DFT results

Crystal & Symmetry & System & Method & Remark & Result \\
\hline
tetragonal GaCa2NaO4 & I-42m, #121 & - & PBEsol & - & density ρ 3.352 g cm⁻³; mean nearest-neighbour (NN) spacing 2.029 Å; a-axis lattice constant 5.503 Å; lattice parameter c 7.748 Å; avg. NN distance at the Ca site (4 neighbors) 2.234 Å \\
tetragonal RuCrV6 & P4/mmm, #123 & - & PBEsol & - & atomic volume 12.6 A^3/atom \\
monoclinic Y6As2P3Te & C2/m, #12 & in the unit cell of La6As2P3Te & MACE-MPA-0 (machine-learned potential) & - & bulk modulus B_0 31 GPa \\
tetragonal GeCO4 & I-4, #82 & - & HSE06 & - & elastic modulus C33 116.1 GPa; elastic modulus C44 54.02 GPa; ν (Hill average) 0.228; longitudinal acoustic velocity (polycrystalline average) 5.795 km/s; transverse sound velocity v_t of the polycrystalline aggregate 3.441 km/s; Debye temperature derived from elastic moduli 508.3 K \\
monoclinic CrLi2I4 & C2/m, #12 & - & HSE06 & - & density ρ 4.414 g cm⁻³; mean nearest-neighbour (NN) spacing 2.815 Å; a-axis lattice constant 8.634 Å; lattice parameter b 11.66 Å; lattice parameter c 4.292 Å; lattice parameter β (conventional cell) 93.26 degrees \\
monoclinic Be2Si2P3Sb & C2, #5 & in the unit cell of Be2Si2P3As & r2SCAN & - & mean nearest-neighbour (NN) spacing 2.175 Å; avg. NN distance at the Sb site (4 neighbors) 2.412 Å \\
trigonal In4Sb & P-3m1, #164 & in the unit cell of In4Bi & TM & - & D(E) averaged from about 0.2 eV below to about 0.2 eV above E_F 0.451 states/eV per atom \\
monoclinic Al12MoNb2 & Cm, #8 & uniaxially strained by -0.5% along [010] & r2SCAN & - & a-axis lattice constant 5.319 Å; lattice parameter b 17.85 Å; lattice parameter c 5.268 Å; density ρ 4.079 g cm⁻³; mean nearest-neighbour (NN) spacing 2.645 Å; minimum first-shell distance around Mo 2.584 Å \\
cubic barium vanadium sulfide & Pm-3m, #221 & pressure: 6 GPa & LDA & doubtful & highest spin magnetic moment among all atomic sites 0.269 μB \\
tetragonal Cu4Au & I4/mmm, #139 & - & PBEsol & without LO-TO splitting & highest optical phonon frequency at Γ 245 cm^-1 \\
orthorhombic Ru2TiHf3 & Amm2, #38 & - & HSE06 & - & theoretical energy band gap 0.00 eV \\
MgZn3Se4 & P-4m2 & on the lattice of CdZn3Se4 & PET-OMat-S (machine-learned potential) & - & modulus of rigidity (Hill average) 23.96 GPa; polycrystalline Young's modulus (Hill) 61.39 GPa; elastic modulus C11 84.82 GPa; elastic modulus C12 18.35 GPa; elastic modulus C13 36.10 GPa; elastic modulus C33 69.65 GPa \\
orthorhombic PtNi5TaTi & Pmm2, #25 & - & PET-OMat-S (machine-learned potential) & - & atomic volume 12.7 A^3/atom \\
C7H4Cl2O & P21 & - & DSH & - & theoretical direct band gap 5.293 eV \\
Ti4FeNi3 & P4/mmm & - & EAM (force field) & - & bulk modulus B_0 132 GPa \\
rhombohedral ZnHg3Te4 & R3m, #160 & - & LDA & - & modulus of rigidity (Hill average) 16.46 GPa; polycrystalline Young's modulus (Hill) 44.85 GPa; elastic modulus C11 78.40 GPa; elastic modulus C12 42.86 GPa; elastic modulus C13 39.68 GPa; elastic modulus C33 86.49 GPa \\